{"formula": "Hf2B3", "sg": "Cmcm", "xc": "DFT-r2SCAN", "compression modulus [GPa]": 231}
{"formula": "lutetium scandium oxide", "sg": "P63cm", "xc": "DFT-r2SCAN", "E_f [eV/atom]": -3.81}